{"formula": "Sn3S3Se2Te", "sg": "P3m1", "case": "+1.6% equibiaxial strain in (0001)", "xc": "M06-SX", "remark": "doubtful: the average over energy may be far from the value at the Fermi level itself, and can even change the other way", "density of states within about 0.2 eV of the Fermi level [states/eV per atom]": 0.055}
{"formula": "ZnAs2", "sg": "P-3m1", "xc": "DFT-PBEsol", "density of states within about 0.2 eV of the Fermi level [states/eV per atom]": 0.347, "mean Fermi velocity [10⁵ m/s]": 9.423}
{"formula": "Ba2Cu2NiO2Se2", "sg": "I4/mmm", "xc": "DFT-HSE06", "remark": "doubtful: the run may have ended in a false, metastable or unconverged electronic or spin state", "density of states within about 0.2 eV of the Fermi level [states/eV per atom]": 0.155, "spin polarisation near the Fermi level [%]": 22.58, "largest spin moment on one atom [μB]": 0.281}
{"formula": "BaPd2In5", "sg": "Immm", "xc": "DFT-PBEsol", "density of states within about 0.2 eV of the Fermi level [states/eV per atom]": 0.341}
{"formula": "MgCdCo2Ni2In2", "sg": "P-4m2", "xc": "DFT-PBEsol", "density of states within about 0.2 eV of the Fermi level [states/eV per atom]": 0.639, "spin polarisation near the Fermi level [%]": 7.47, "largest spin moment on one atom [μB]": 0.451, "magnetocrystalline anisotropy (positive for an easy axis) [meV/atom]": -0.006, "magnetocrystalline anisotropy per volume (positive for an easy axis) [MJ/m³]": -0.066, "orbital moment of the most magnetic element [μB]": 0.044}
{"formula": "CoPdNi6", "sg": "P-6m2", "xc": "DFT-r2SCAN", "density of states within about 0.2 eV of the Fermi level [states/eV per atom]": 1.476, "spin polarisation near the Fermi level [%]": -80.52, "largest spin moment on one atom [μB]": 2.064}
{"formula": "V3Ta2Al", "sg": "P4/mmm", "xc": "DFT-PBEsol", "density of states within about 0.2 eV of the Fermi level [states/eV per atom]": 0.963, "shear modulus (Hill average) [GPa]": 64.59, "Young's modulus (Hill average) [GPa]": 172.9, "elastic constant C11 [GPa]": 263.1, "elastic constant C12 [GPa]": 151.4, "elastic constant C13 [GPa]": 123.6}
{"formula": "SrNiSn2Ge", "sg": "I4mm", "xc": "DFT-HSE06", "density of states within about 0.2 eV of the Fermi level [states/eV per atom]": 0.251, "shear modulus (Hill average) [GPa]": 38.69, "Young's modulus (Hill average) [GPa]": 97.97, "elastic constant C11 [GPa]": 120.1, "elastic constant C12 [GPa]": 39.49, "elastic constant C13 [GPa]": 47.51}
{"formula": "TiSnS2Se2", "sg": "Cm", "case": "uniaxial [010] strain of -1.6%", "xc": "rev-vdW-DF2", "density of states within about 0.2 eV of the Fermi level [states/eV per atom]": 0.205}
{"formula": "PtTi7", "sg": "Fm-3m", "xc": "DFT-r2SCAN", "remark": "doubtful: the average over energy may be far from the value at the Fermi level itself, and can even change the other way", "density of states within about 0.2 eV of the Fermi level [states/eV per atom]": 1.565}
{"formula": "ScBi2Se4", "sg": "R-3m", "xc": "BEEF-vdW", "density of states within about 0.2 eV of the Fermi level [states/eV per atom]": 0.465}
{"formula": "Ru3Ga2B2", "sg": "Cmmm", "xc": "optB88-vdW", "density of states within about 0.2 eV of the Fermi level [states/eV per atom]": 0.491}
{"formula": "BaLaRu2O6", "sg": "P4/mmm", "xc": "DFT (LDA)", "density of states within about 0.2 eV of the Fermi level [states/eV per atom]": 0.880, "largest spin moment on one atom [μB]": 0.004}
{"formula": "CaPdSn2", "sg": "Cmcm", "xc": "DFT-r2SCAN", "density of states within about 0.2 eV of the Fermi level [states/eV per atom]": 0.378}
{"formula": "Ni3Zn2Sn", "sg": "P-3m1", "case": "+3.6% shear strain between [11-20] and [0001]", "xc": "DFT-r2SCAN", "density of states within about 0.2 eV of the Fermi level [states/eV per atom]": 0.489, "energy relative to the unstrained cell [meV/atom]": 2.031, "shear stress [GPa]": 1.362}
{"formula": "TaMo8", "sg": "I4/mmm", "case": "at 4.5 GPa", "xc": "DFT-PBEsol", "remark": "doubtful: the k-mesh, or the interpolation on it, may be too coarse", "density of states within about 0.2 eV of the Fermi level [states/eV per atom]": 0.549}
{"formula": "Sc2RuPd", "sg": "Fm-3m", "case": "on the lattice of Sc2RuNi", "xc": "DFT-PBEsol", "density of states within about 0.2 eV of the Fermi level [states/eV per atom]": 0.354, "mean Fermi velocity [10⁵ m/s]": 5.140}
{"formula": "UPt2Sn", "sg": "P6_3/mmc", "case": "+1.6% equibiaxial strain in (0001)", "xc": "DFT-HSE06", "density of states within about 0.2 eV of the Fermi level [states/eV per atom]": 0.532, "spin polarisation near the Fermi level [%]": -1.32, "largest spin moment on one atom [μB]": 1.943}
{"formula": "TiAu4", "sg": "I4/m", "case": "+1.5% [100] uniaxial strain, lateral dimensions fixed", "xc": "DFT-PBEsol", "density of states within about 0.2 eV of the Fermi level [states/eV per atom]": 0.676, "energy relative to the unstrained cell [meV/atom]": 2.489, "uniaxial stress, positive in tension [GPa]": 3.194}
{"formula": "Al4NP2Sb", "sg": "P3m1", "case": "fixed Ga4NP2Sb cell", "xc": "DFT-HSE06", "density of states within about 0.2 eV of the Fermi level [states/eV per atom]": 0.055}
{"formula": "RuIr6Ag3", "sg": "P3m1", "xc": "DFT-r2SCAN", "density of states within about 0.2 eV of the Fermi level [states/eV per atom]": 0.805}
{"formula": "MoCu", "sg": "Pm-3m", "xc": "DFT-PBEsol", "density of states within about 0.2 eV of the Fermi level [states/eV per atom]": 1.149, "mean Fermi velocity [10⁵ m/s]": 4.396, "energy relative to the Pmma structure [meV/atom]": 264.0}
{"formula": "Mn2N", "sg": "P-31m", "case": "spin-parallel state", "xc": "WC", "density of states within about 0.2 eV of the Fermi level [states/eV per atom]": 0.746, "spin polarisation near the Fermi level [%]": 8.50, "largest spin moment on one atom [μB]": 2.028, "measured": "Mn2N (ξ-Fe2N type, Pbcn): ordered moment = 1.4 μB (for Mn, 230 K, neutron diffraction)"}
{"formula": "LiCo2SbSe4", "sg": "I-42m", "case": "-1.5% biaxial strain in (001), no Poisson relaxation", "xc": "DFT-PBEsol", "density of states within about 0.2 eV of the Fermi level [states/eV per atom]": 0.795, "energy relative to the unstrained cell [meV/atom]": 3.356, "mean in-plane stress, positive in tension [GPa]": -1.720}